Simulation summary

## Nb5TiB3 (space group #146)
PET-OMat-S (machine-learned potential) results
second-order elastic constant C44: 33.82 GPa
νH: 0.380
aggregate compressional wave velocity VP: 5.747 km s⁻¹
vt (polycrystal): 2.531 km s⁻¹
elastic Debye temperature θD: 347.3 K

## Ni4ZrS4 (space group #121)
HSE06 results
density of states within about 0.2 eV of the Fermi energy: 0.595 states/eV per atom